Computed values

Na2RbP in R3m; DFT (r2SCAN); computed smallest valence-to-conduction band gap at the same k-point: 0.357 eV
BePb3S4 in I-42m; B3LYP; computed smallest valence-to-conduction band gap at the same k-point: 1.276 eV
CH4N2S in P2_1/c; SCAN0; computed smallest valence-to-conduction band gap at the same k-point: 6.512 eV
Cs3AsF6 in Fm-3m; SCAN+rVV10; computed smallest valence-to-conduction band gap at the same k-point: 4.835 eV
InScN2 in P3m1, -3.6% [0001] uniaxial strain; hybrid DFT (HSE06); computed smallest valence-to-conduction band gap at the same k-point: 1.747 eV
Co4Sc3LaGe2Si2 in I4mm, -2% equibiaxial strain in (001); DFT (r2SCAN) (remark: doubtful: the gap is so narrow that the bands may be crossed or inverted); computed smallest valence-to-conduction band gap at the same k-point: 0.143 eV
AsCl3 in R-3, external pressure of 6 GPa; r²SCAN-L; computed smallest valence-to-conduction band gap at the same k-point: 3.609 eV
ZnLi2GeTe4 in I-42m; PBE0; computed smallest valence-to-conduction band gap at the same k-point: 1.986 eV
TeS2 in P-3m1; HSE06+D3(BJ); computed smallest valence-to-conduction band gap at the same k-point: 0.708 eV; relative energy E_rel (reference: P212121 structure): -51.35 meV per atom
Cu2LuLaO4 in P-3m1; GAM; computed smallest valence-to-conduction band gap at the same k-point: 2.446 eV
Rb2CsPO4 in I-42m; DFT (PBEsol); computed smallest valence-to-conduction band gap at the same k-point: 3.629 eV
Al6In2AsPSb6 in Cm; hybrid DFT (HSE06); computed smallest valence-to-conduction band gap at the same k-point: 0.798 eV